## CuAgN [P-6m2]
GGA-PBEsol results
formation energy: 0.6 eV atom⁻¹